## Tl2CaTe2 in R-3m, #166
optB86b-vdW results
cell volume per atom: 34.5 Å³/atom

## Sc2HfN3 in I4/mmm
DFT (r2SCAN) results
ΔE_f: -2.16 eV per atom